DFT results

A pair made of gallium-site indium and gallium-site magnesium in wurtzite GaN [P63mc] (charge 0, spin 1/2, about C1 symmetry, nucleus: Ga with 4 N at 1.92 to 1.95 Å, 5.05 Å from the atom with the most spin) was studied in HSE06 (remark: may not be the lowest state of this charge; the cell is far too small for this state; sensitive to the k-mesh), where its ⁶⁹Ga quadrupole coupling constant equals -9.03 MHz, its asymmetry of the EFG tensor equals 0.61, its Voronoi atomic spin population ρ equals -0.001 electrons, its s-projected spin magnetization within the atom's PAW sphere equals -0.002 electrons and its atomic d spin population ρ_d (PAW sphere) equals 0.003 electrons. Gallium-site molybdenum in monoclinic Ga2O3 (charge 0, spin 3/2, on the Ga site with 6 O at a mean 2.00 Å, about Cs symmetry, nucleus: Ga with 4 O at 1.83 to 1.86 Å, 3.33 Å from the atom with the most spin) was studied in DD-PBE0 on HSE06 geometries, where its ⁶⁹Ga quadrupole coupling constant equals 18.4 MHz and its Voronoi atomic spin population ρ equals 0.004 electrons.